At the PBEsol on HSE06 geometries level, the vacancy–carbon complex (V_Si–C_Si) in diamond cubic silicon (space group Fd3̄m) (charge -1, spin 1/2, about Cs symmetry, nucleus: Si with 4 Si at 2.35 to 2.36 Å, 3.81 Å from the atom with the most spin, mean of 2 alike) (remark: the isotropic part lacks core polarization) shows an isotropic ²⁹Si hyperfine coupling a of -29.5 MHz and an axial ²⁹Si hyperfine coupling b (A∥ = a + 2b) of -4.32 MHz.